Simulation summary

IrCuAl2 in Cmme
functional: r²SCAN
volume: 13.3 Å³ per atom